## rhombohedral PbSc2GeO6 [R3]
r²SCAN results
minimum optical phonon frequency ω_min at the Γ point (imaginary modes negative): 76.73 cm-1

## orthorhombic Fr2CuAgTiS4 [C222]
PBEsol results
minimum optical phonon frequency ω_min at the Γ point (imaginary modes negative): 23.24 cm-1
average ε∞: 5.626
zero-frequency electronic refractive index (directional average): 2.372